Computed values

r²SCAN gives GaAl3O6 (Cm) a Debye mean of the sound speeds of 5.41 km/s, a highest sound speed in any direction of 10.02 km/s, a lowest sound speed in any direction of 3.86 km/s, an acoustic impedance of a polycrystal of 37.9 MRayl and a least lattice thermal conductivity at 300 K by Cahill's model of 1.59 W/(m K).
r²SCAN predicts that Be4Pd2Se5S (P-4m2) has a Debye mean of the sound speeds of 2.72 km/s, a highest sound speed in any direction of 5.51 km/s, a lowest sound speed in any direction of 2.01 km/s, an acoustic impedance of a polycrystal of 25.6 MRayl and a least lattice thermal conductivity at 300 K by Cahill's model of 0.73 W/(m K).
r²SCAN predicts that TlNi3ScHf3Te8 (Cm) has a Debye mean of the sound speeds of 1.39 km/s, a highest sound speed in any direction of 3.76 km/s, a lowest sound speed in any direction of 0.92 km/s, an acoustic impedance of a polycrystal of 16.2 MRayl and a least lattice thermal conductivity at 300 K by Cahill's model of 0.30 W/(m K).
r²SCAN predicts that Ra2SiO4 (Pnma) has a Debye mean of the sound speeds of 2.46 km/s, a highest sound speed in any direction of 4.42 km/s, a lowest sound speed in any direction of 1.94 km/s, an acoustic impedance of a polycrystal of 30.7 MRayl and a least lattice thermal conductivity at 300 K by Cahill's model of 0.67 W/(m K).